First-principles data

octafluorocyclobutane adsorbed on bare monoclinic HfO2(001) (coverage 0.95 per nm², intact) was studied in ωB97M-V//r²SCAN+rVV10 (remark: not checked against measurements; the surface is metastable, as it has a lower form; a bond of the surface opens), where its electronic adsorption energy ΔE_ads, exothermic negative equals -0.78 eV. Within optB88-vdW//rev-vdW-DF2, CH3CH2I adsorbed on Ru(0001) precovered with trimethylenemethane at 2.9 per nm² (1.02 nm² cell, tmm: trimethylenemethane) (remark: the same calculation in rev-vdW-DF2 missed its lab check on clean surfaces) is found to have an adsorbate binding energy (negative = attractive) of -0.47 eV. SiH2Cl2 adsorbed on Si-terminated NbSi2(10-12) precovered with 13.7 Si per nm² (1.53 nm² cell) was studied in optB88-vdW//rev-vdW-DF2 (remark: the same calculation in rev-vdW-DF2 missed its lab check on clean surfaces; the layer has a lower arrangement that the search missed), where its adsorbate binding energy (negative = attractive) equals -0.54 eV. PH3 on bare germanium(111), (2×2) with adatoms and rest atoms (adsorbed without dissociation, 0.60/nm²) was studied in rev-vdW-DF2//r²SCAN+rVV10 (remark: the same calculation in r2SCAN+rVV10 missed its lab check), where its electronic adsorption energy ΔE_ads, exothermic negative equals -0.32 eV. Within r²SCAN+rVV10, C2H6 over fluorinated c-In2O3(111) (bixbyite, 3.4 F_br per nm²) (adsorbed without dissociation, 0.56/nm²) (remark: not checked against measurements) is found to have an electronic adsorption energy ΔE_ads, exothermic negative of -0.45 eV. Within ωB97M-V//r²SCAN+rVV10, Ti(NMe2)4 adsorbed on GaN(0001), with OH on three in four of the top Ga atoms and H2O on the rest (adsorbed without dissociation, 0.95/nm²) (remark: not checked against measurements; the slab has an unscreened polarization field; the surface is metastable, as it has a lower form; at best metastable, as a reacted form is lower in r2SCAN+rVV10) is found to have an electronic adsorption energy ΔE_ads, exothermic negative of -0.82 eV. Within rev-vdW-DF2, Co(iPr-dad)2 adsorbed on Si-terminated CoSi2(111) precovered with 2.0 N(CH3)2 per nm² (1.49 nm² cell, iPr-dad: 1,4-diisopropyl-1,4-diazabutadiene) (remark: this method missed its lab check on clean surfaces) is found to have an adsorbate binding energy (negative = attractive) of -1.12 eV and a weakening of adsorption relative to the clean surface (positive if weaker) of 0.38 eV. acetic acid adsorbed on α-cristobalite SiO2(101) with 4.9 NH2 per nm² (adsorbed without dissociation, 0.61/nm²) was studied in ωB97M-V//r²SCAN+rVV10 (remark: not checked against measurements; the surface is metastable, as it has a lower form), where its electronic adsorption energy ΔE_ads, exothermic negative equals -0.74 eV. N2H4 adsorbed on Ir(211) already carrying 1.8 CH2CHCH2 adsorbates per square nanometre (slab area 1.09 × 10⁻¹⁴ cm² per cell) was studied in RPBE//rev-vdW-DF2 (remark: the same calculation in rev-vdW-DF2 missed its lab check on clean surfaces), where its adsorbate binding energy (negative = attractive) equals -0.60 eV and its weakening of adsorption relative to the clean surface (positive if weaker) equals 0.63 eV. Al(N(CH3)2)3 adsorbed on Al/Ni-terminated NiAl(110) precovered with 21.9 Ni per nm² (1.64 nm² cell) was studied in optB88-vdW//rev-vdW-DF2 (remark: the same calculation in rev-vdW-DF2 missed its lab check on clean surfaces; the program warned about an electronic state), where its adsorbate binding energy (negative = attractive) equals -3.68 eV and its weakening of adsorption relative to the clean surface (positive if weaker) equals -0.99 eV. H2O on the hfac-covered Rh(111) surface (1.3 hfac nm⁻²) (1.57 nm² cell, hfac: hexafluoroacetylacetonate) was studied in optB88-vdW//rev-vdW-DF2 (remark: the same calculation in rev-vdW-DF2 missed its lab check on clean surfaces), where its adsorbate binding energy (negative = attractive) equals -1.09 eV. HCl adsorbate on RuSi(110) in the CsCl structure, terminated by both Ru and Si, carrying 8.2 preadsorbed Cl per nm² (slab area 0.97 × 10⁻¹⁴ cm² per cell) was studied in RPBE//rev-vdW-DF2 (remark: the same calculation in rev-vdW-DF2 missed its lab check on clean surfaces; the surface itself rearranges; the layer has a lower arrangement that the search missed; the search may have missed a lower arrangement of the layer), where its adsorbate binding energy (negative = attractive) equals -0.01 eV. Within HSE06-D3//r²SCAN+rVV10, BCl3 adsorbed on hydroxylated monoclinic ZrO2(-111), with 2.3 terminal OH, 2.3 bridging OH and 2.3 H2O per nm² (coverage 0.75 per nm², intact) (remark: not checked against measurements; a bond of the surface opens) is found to have an electronic adsorption energy ΔE_ads, exothermic negative of -2.28 eV. Ni(CH2CHCH2)2 adsorbed on Al-terminated Ni2Al3(10-11) was studied in RPBE//rev-vdW-DF2 (remark: the same calculation in rev-vdW-DF2 missed its lab check; some starts fell apart, so it may be short-lived), where its adsorbate binding energy (negative = attractive) equals -2.15 eV and its formation energy relative to Ni(s), CH4(g) and H2(g) equals 5.61 eV. Si(OEt)4 adsorbed on bare GaAs(110) (adsorbed without dissociation, 0.74/nm²) was studied in ωB97M-V//r²SCAN+rVV10 (remark: the same calculation in r2SCAN+rVV10 missed its lab check), where its electronic adsorption energy ΔE_ads, exothermic negative equals -1.54 eV. the SiH2Cl2/H-diamond(111) adsorption system (one H per top C atom) (adsorbed without dissociation, 1.14/nm²) was studied in rev-vdW-DF2//r²SCAN+rVV10 (remark: not checked against measurements), where its electronic adsorption energy ΔE_ads, exothermic negative equals -0.26 eV. Within RPBE//rev-vdW-DF2, Al(CH3)3 on Mo(321) with 5.4 preadsorbed Al atoms per nm² (slab area 1.11 × 10⁻¹⁴ cm² per cell) (remark: the same calculation in rev-vdW-DF2 missed its lab check on clean surfaces; an adsorbed state may be short-lived; it may split as it lands) is found to have an adsorbate binding energy (negative = attractive) of -0.36 eV and a weakening of adsorption relative to the clean surface (positive if weaker) of 0.93 eV. Within vdW-DF2, W(CO)6 on θ-TaN(0001) capped by one full layer of NH standing in for the next N layer (adsorbed without dissociation, 1.12/nm²) (remark: not checked against measurements; an idealized termination) is found to have an electronic adsorption energy ΔE_ads, exothermic negative of -0.43 eV. CO adsorbed on Co(0001) precovered with 1 ML H in fcc hollows (adsorbed without dissociation, 1.19/nm²) was studied in vdW-DF2 (remark: not checked against measurements), where its electronic adsorption energy ΔE_ads, exothermic negative equals -0.05 eV. Within RPBE-D3//r²SCAN+rVV10, WCl5 adsorbed on amorphous Al2O3 with 7.2 F per nm² (adsorbed without dissociation, 0.90/nm²) (remark: not checked against measurements; partly dissociated, with a bond stretched by over 18%; one small patch, and a learned potential made the glass; the surface is metastable, as it has a lower form; a bond of the surface opens) is found to have an electronic adsorption energy ΔE_ads, exothermic negative of -1.76 eV. BF3/r-SnO2(110) (clean) (adsorbed without dissociation, 0.78/nm²) was studied in RPBE-D3//r²SCAN+rVV10 (remark: not checked against measurements; depends on the slab's thickness; at best metastable, as a reacted form is lower in r2SCAN+rVV10), where its electronic adsorption energy ΔE_ads, exothermic negative equals -0.26 eV. Within r²SCAN+rVV10//rev-vdW-DF2, MoOCl4 adsorbed on the I-precovered (5.6 nm⁻²), Si-terminated (112) surface of tetragonal MoSi2 (slab area 1.24 × 10⁻¹⁴ cm² per cell) (remark: the same calculation in rev-vdW-DF2 missed its lab check on clean surfaces; the surface itself rearranges; the layer rearranges into a higher form than its reference, and a lower one may exist; the search may have missed a lower arrangement of the layer) is found to have an adsorbate binding energy (negative = attractive) of -1.93 eV. Within RPBE-D3//r²SCAN+rVV10, CO2 on fluorinated wurtzite ZnO(10-10), surface F density 11.9 × 10¹⁴ cm⁻² (adsorbed without dissociation, 0.75/nm²) (remark: not checked against measurements; the surface is metastable, as it has a lower form) is found to have an electronic adsorption energy ΔE_ads, exothermic negative of -0.19 eV. Within rev-vdW-DF2, HCl on NiSi2(111) with Si termination and an Cl precoverage of 8.7 per nm² (slab area 1.15 × 10⁻¹⁴ cm² per cell) (remark: this method missed its lab check on clean surfaces; the surface itself rearranges) is found to have an adsorbate binding energy (negative = attractive) of -0.17 eV and a weakening of adsorption relative to the clean surface (positive if weaker) of 0.03 eV.